First-principles data

H interstitial in 1:3:2 (In:Ga:Zn) amorphous In-Ga-Zn oxide, mean over O[2Ga+1Zn] environments
functional: DFT-r2SCAN
remark: a learned potential made the glass; not checked against measurements
site energy relative to the O-site mean in charge state +1: 0.05 eV